At the r²SCAN molecular dynamics level, the recoil ejection of Hf from the surface of reconstructed clean monoclinic HfO2(001) in which each replaced O then gave way to 2 Cl, at 2.8 per nm² (kick along the outward normal to the Hf atom, which has 4 Hf-O and 2 Hf-Cl bonds to the surface and lies 3.39 Å below the highest atom, 1.06 nm² cell at 0 K, one trajectory after a recoil of 15.22 eV, the departing fragment being the kicked atoms with any ligands that hung on them, less any that have broken away) (remark: may be off, as the trajectory didn't conserve energy well) shows a fragment rise at 14.43 fs of 0.57 Å, a fragment rise at 27.44 fs of 1.01 Å, a fragment rise at 45.32 fs of 1.50 Å, a fragment rise at 69.32 fs of 2.04 Å, a fragment rise at 96.31 fs of 2.52 Å and a fragment rise at 135.31 fs of 3.02 Å.